[LAK on r2SCAN geometries] a-InGaZnO4 model prepared by cooling at 3 K/ps, Ga atom (bonded to 4 O; 2.46 Å from the defect) at interstitial H (charge -1; as H on metal; nearest metals Zn at 1.5 Å, Ga at 2.5 Å, Ga at 2.7 Å, In at 2.9 Å and Ga at 3.0 Å) (remark: such values missed their lab check; a learned potential made the glass; usually not the lowest form at this charge; includes a lasting rearrangement of the glass; the sign means little, as η is near 1): ⁷¹Ga NMR quadrupolar coupling parameter C_Q = 29.6 MHz